DFT results

A (11-20)-oriented surface of ScRbS2 [R-3m, rhombohedral] (7.6 Å thick film) was studied in DFT-HSE06, where its mean distance to the nearest neighbour equals 2.685 Å, its distance between the film's outermost nuclei equals 6.785 Å and its shortest distance between two atoms equals 2.425 Å.
Within DFT-HSE06, a (100)-oriented surface of Hg2BeTe3 [Cmc2_1, orthorhombic] (13.1 Å thick film) is found to have a mean distance to the nearest neighbour of 2.556 Å, a distance between the film's outermost nuclei of 10.88 Å and a shortest distance between two atoms of 2.426 Å.
A (100)-oriented surface of Fr2AsOF5 [I4mm, tetragonal] (9.5 Å thick film) was studied in DFT-HSE06, where its mean distance to the nearest neighbour equals 2.083 Å, its distance between the film's outermost nuclei equals 8.727 Å and its shortest distance between two atoms equals 1.653 Å.
A (110)-oriented surface of Hf3Ca2O8 [C2/m, monoclinic] (10.9 Å thick film) was studied in DFT-r2SCAN, where its mean distance to the nearest neighbour equals 2.043 Å, its distance between the film's outermost nuclei equals 9.653 Å and its shortest distance between two atoms equals 1.863 Å.
The (001) surface of ZrS2 [Fd-3m] (7.7 Å film) was studied in DFT-HSE06, where its mean distance to the nearest neighbour equals 2.478 Å, its distance between the film's outermost nuclei equals 5.607 Å and its shortest distance between two atoms equals 2.440 Å.
A 2D sheet of orthorhombic copper germanate (1-layer) was studied in rVV10 (remark: not the ground state), where its mean distance to the nearest neighbour equals 1.826 Å, its height between the outermost atoms equals 6.443 Å, its lattice constant a equals 2.974 Å and its lattice constant b equals 7.701 Å.
Within DFT-r2SCAN, a (110)-oriented surface of Nb2LaO6 [C2/m, monoclinic] (7.3 Å thick film) is found to have a mean distance to the nearest neighbour of 1.952 Å, a distance between the film's outermost nuclei of 6.078 Å and a shortest distance between two atoms of 1.811 Å.
Within DFT-HSE06, a (001)-oriented surface of cotunnite lead(II) chloride [Pnma, orthorhombic] (5.0 Å thick film) is found to have a mean distance to the nearest neighbour of 2.679 Å, a distance between the film's outermost nuclei of 3.967 Å and a shortest distance between two atoms of 2.560 Å.